Computed values

Q: What does r²SCAN+rVV10 give for a 5-layer stack of WSe2 in AbA BcB AbA BaB AbA stacking (sites lettered from the bottom, anions in capitals) (remark: not checked against measurements)?
A: The mean electrostatic potential at layer 5's atoms minus layer 4's (from the bottom) is -7.2 mV and the electron transfer upward from layer 4 to layer 5 is 0.10 ×10¹² cm⁻².

Q: What does r²SCAN+rVV10 give for a 5-layer stack of MoS2 in AbA BcB CbC BcB CaC stacking (stacking order: bottom → top, anions: uppercase) (remark: not checked against measurements)?
A: The mean electrostatic potential at layer 5's atoms minus layer 4's (from the bottom) is -61.8 mV and the electron transfer upward from layer 4 to layer 5 is 1.79 ×10¹² cm⁻².

Q: What does r²SCAN+rVV10 give for a 5-layer stack of WS2 in AbA BcB CbC AcA CbC stacking (sites lettered from the bottom, anions in capitals) (remark: not checked against measurements)?
A: The mean electrostatic potential at layer 5's atoms minus layer 4's (from the bottom) is -60.6 mV and the electron transfer upward from layer 4 to layer 5 is 1.74 ×10¹² cm⁻².

Q: What does r²SCAN+rVV10 give for a 5-layer stack of BN in Ab Ca Bc Ca Ac stacking (sites lettered from the bottom, anions in capitals) (remark: not checked against measurements)?
A: The mean electrostatic potential at layer 5's atoms minus layer 4's (from the bottom) is -22.5 mV and the electron transfer upward from layer 4 to layer 5 is 0.17 ×10¹² cm⁻².